DFT results

cubic Cu5Sn intermetallic (F-43m); r²SCAN; real dielectric function ε1(633 nm): -14; dielectric loss factor ε″ at 633 nm wavelength: 19
Zr6Zn5In (Immm); r²SCAN; Zr 4d PDOS per atom integrated over occupied states: 3.4; occupied Zr 4d band center relative to the Fermi level: -1.88 eV; Zn 3d PDOS per atom integrated over occupied states: 9.9; occupied Zn 3d band center relative to the Fermi level: -7.46 eV; In 5s PDOS per atom integrated over occupied states: 1.2; occupied In 5s band center relative to the Fermi level: -6.49 eV
orthorhombic manganese copper antimonide (MnCuSb2) (Amm2); r²SCAN; on-site magnetic moment m_Mn: 3.79 μ_B
orthorhombic C2Cl6; r²SCAN+rVV10; average Bader volume per C atom: 5.8 Å³; average Bader volume per Cl atom: 27.0 Å³
Y2IrPt3Ge4 (P-4m2); r²SCAN; perceptual lightness L*: 75; CIELAB red-green coordinate a*: 3; CIELAB yellow-blue coordinate b*: 8; chroma C*: 8
triclinic C40H24F4N2O8Rh2 (P-1); r²SCAN+rVV10; E(VB) − E(VB−1): 0.08 eV
orthorhombic BaYPd2In4 intermetallic (Amm2); r²SCAN; E_form: -0.66 eV per atom
tetragonal yttrium iridium palladium silicide (YIrPdSi2) (I-4m2); r²SCAN; D(EF): 0.47 per eV per atom